DFT results

C9H10N4O3 (P-1, no. 2)
functional: r2SCAN+rVV10
density of states effective mass for electrons: 5.0 m₀
N_C (300 K): 2.8e+20 cm⁻³
energy separation to the next conduction band: 0.17 eV
effective mass of holes: 10 m₀
m*_DOS,h: 11 m₀
300 K effective density of valence-band states N_V: 8.7e+20 cm⁻³

CdNp4O12 (C2/m, no. 12)
functional: r2SCAN+U
⟨V_Bader⟩(Cd): 14.7 Å³
⟨V_Bader⟩(Np): 14.9 Å³
⟨V_Bader⟩(O): 15.8 Å³